Simulation summary

compound & space group & theory & result \\
\hline
tetragonal YUSi2O8 & I-4m2 & r2SCAN+U & theoretical band gap 1.65 eV \\
monoclinic CaNiCoO(PO4)2 & Pm & r2SCAN+U & ⟨V_Bader⟩(Ca) 12.2 Å³; ⟨V_Bader⟩(Ni) 8.7 Å³; ⟨V_Bader⟩(Co) 7.5 Å³; ⟨V_Bader⟩(P) 2.8 Å³; ⟨V_Bader⟩(O) 14.5 Å³ \\
cubic V6PdAs (vanadium palladium arsenide) & Pm-3 & DFT-r2SCAN & density of states at the Fermi level 0.92 per eV per atom \\
Ba2ZnHfSe5 & Cmc21 & r2SCAN+rVV10 & mean Bader charge on barium atoms 1.44 e; mean Bader charge on zinc atoms 0.78 e; mean Bader charge on hafnium atoms 2.12 e; mean Bader charge on selenium atoms -1.16 e \\